Computed values

At the HSE06 on r2SCAN geometries level, ordered Sb-for-P substitution (1 per 8 P sites) in InP (space group F-43m, No. 216) (cell formula In8P7Sb, SG F-43m, charge 0, tensile axis [111], other σij = 0) (remark: on a coarse k-mesh that may miss the band edges) shows a band gap at the r2SCAN peak stress (highest occupied to lowest unoccupied level, zero if the solute adds carriers) of 0.00 eV.